Computed values

crystal, system, functional, remark, E_surf (mean of both faces) [J m⁻²], total energy relative to the bulk m-phase (P21/c) [meV per cation], parent bulk phase energy with the monoclinic (P21/c) bulk set to zero [meV per cation], absolute difference in E_vac between the top and bottom surfaces [eV]
"antipolar o-Hf0.5Zr0.5O2 (201) film (Pbca, freestanding, 12 cation layers thick)", "Miller indices referred to a 10.0 × 5.2 × 5.1 Å cell, alternating Hf and Zr planes, clean surface", LDA on r2SCAN+rVV10 geometries, not checked against measurements, 1.76, 369.1, 26.8, 0.00